α-cristobalite SiO₂(101) with a single-silanol density of 4.9 nm⁻², band of the symmetric C-H stretch of CH3 bonded to two Al (one mode per cell) at the reacting site after the step O-SiMe3* + Al2Me6 → O-Al2Me5* + SiMe4 (earlier: SiMe3(NMe2) binds at O-H and loses NMe2 as HNMe2), 1.6 nm² per periodic cell | r²SCAN+rVV10 (remark: the product may have lower forms) | mean length of the stretching bonds: 1.097 Å | Cartesian force constant between the bond's two atoms (along the bond): 29.8 eV/Å²